First-principles data

crystal	functional	remark	result
CdS(110) [F-43m]/InAs(110) [F-43m] interface	HSE	-	VBM of the film relative to the substrate -1.35 eV
Cu3VS4(110) [P-43m]/SiO2(10-10) [P3221] interface	r2SCAN+rVV10 with HSE06 band edges	-	VBM of the film relative to the substrate 2.94 eV; CBM of the film relative to the substrate -2.93 eV
I4mm BaSrTi2O6(100) [perovskite (110)] on P-4m2 CdZnTe2(100) [zincblende (110)]	r2SCAN+rVV10 with HSE06 band edges	-	VBM of the film relative to the substrate -2.67 eV; CBM of the film relative to the substrate -0.89 eV
Imma Zn2SnO4(100) [spinel (110)] on I4/mmm OsAl2(101)	r2SCAN+rVV10 with HSE06 band edges	-	VBM of the film relative to the substrate -2.75 eV; CBM of the film relative to the substrate -0.96 eV
CuAlTe2(001) [I-42d]/GaP(100) [F-43m] interface	r2SCAN+rVV10 with HSE06 band edges	-	VBM of the film relative to the substrate 0.07 eV; CBM of the film relative to the substrate -0.03 eV
ZnSnAs2(110) [I-42d]/CuI(110) [F-43m] interface	r2SCAN+rVV10	not checked against measurements	VBM of the film relative to the substrate -0.20 eV; CBM of the film relative to the substrate -1.46 eV
GeO2(110) [P42/mnm]/BaZnO2(01-12) [P3121] interface	r2SCAN+rVV10 with HSE06 band edges	-	VBM of the film relative to the substrate -0.96 eV; CBM of the film relative to the substrate -1.19 eV
MgGeAs2(001) [I-42d]/InAs(100) [F-43m] interface	r2SCAN+rVV10 with HSE06 band edges	not checked against measurements	VBM of the film relative to the substrate -0.20 eV; CBM of the film relative to the substrate 1.02 eV
AgGaS2(103) [I-42d]/AgAlS2(103) [I-42d] interface, lattice match 4	r2SCAN+rVV10 with HSE06 band edges	not checked against measurements	VBM of the film relative to the substrate 0.32 eV; CBM of the film relative to the substrate -0.60 eV
P42/ncm AuBr(001) on P42/mnm GeO2(100)	r2SCAN+rVV10 with HSE06 band edges	-	VBM of the film relative to the substrate 3.46 eV; CBM of the film relative to the substrate 2.21 eV
GaSb(110) [F-43m]/CaB2O4(001) [Pbcn] interface	r2SCAN+rVV10 with HSE06 band edges	-	VBM of the film relative to the substrate 4.17 eV; CBM of the film relative to the substrate -2.44 eV
ZrSe2(0001) [P-3m1]/Ga2O3(0001) [R-3c] interface	r2SCAN+rVV10 with HSE06 band edges	-	VBM of the film relative to the substrate 1.39 eV; CBM of the film relative to the substrate -2.39 eV
AlP(111)A [F-43m]/RaF2(111) [Fm-3m] interface	r2SCAN+rVV10 with HSE06 band edges	-	VBM of the film relative to the substrate 4.19 eV; CBM of the film relative to the substrate -1.35 eV
P-3m1 MgBe2N2(10-11) on Pnma CuSbS2(001)	r2SCAN+rVV10 with HSE06 band edges	-	VBM of the film relative to the substrate 0.49 eV; CBM of the film relative to the substrate 4.28 eV
Ag3PO4(110) [P-43n]/LaYO3(100) [Pnma] interface	r2SCAN+rVV10 with HSE06 band edges	-	VBM of the film relative to the substrate -0.37 eV; CBM of the film relative to the substrate -4.95 eV
SiO2(110) [I-42d]/ZrO2(001) [P42/nmc] interface	r2SCAN+rVV10 with HSE06 band edges	-	VBM of the film relative to the substrate -0.80 eV; CBM of the film relative to the substrate 1.34 eV
BiPO4(0001) [P3121]/ZnAl2S4(111) [Fd-3m] interface	r2SCAN+rVV10 with HSE06 band edges	-	VBM of the film relative to the substrate -2.00 eV
CdZnTe2(001) [P-4m2] [zincblende (100)]/PtGeSe(010) [Pca21] interface	r2SCAN+rVV10 with HSE06 band edges	-	VBM of the film relative to the substrate 0.12 eV; CBM of the film relative to the substrate 0.75 eV
Sr2B2O5(001) [P21/c]/Sr3V2O8(01-12) [R-3m] interface	r2SCAN+rVV10 with HSE06 band edges	-	VBM of the film relative to the substrate -0.05 eV; CBM of the film relative to the substrate 0.88 eV
ZrO2(001) [P42/nmc]/ZnSiN2(010) [Pna21] interface	r2SCAN+rVV10 with HSE06 band edges	-	VBM of the film relative to the substrate -1.61 eV; CBM of the film relative to the substrate -0.80 eV
R3c ZnSnO3(11-20) on P42/mnm ZnF2(100)	r2SCAN+rVV10 with HSE06 band edges	-	VBM of the film relative to the substrate 1.18 eV; CBM of the film relative to the substrate -1.83 eV
P42/mnm MgF2(110) on P42/nmc ZrO2(100)	r2SCAN+rVV10 with HSE06 band edges	-	VBM of the film relative to the substrate -2.74 eV; CBM of the film relative to the substrate 1.20 eV
ZnTe(110) [F-43m]/CuInTe2(110) [I-42d] interface	r2SCAN+rVV10 with dielectric-dependent hybrid r2SCAN band edges	-	VBM of the film relative to the substrate -0.59 eV
GaAs(110) [F-43m]/KErS2(10-14) [R-3m] interface	r2SCAN+rVV10 with HSE06 band edges	4f levels left out	VBM of the film relative to the substrate 1.45 eV; CBM of the film relative to the substrate -0.44 eV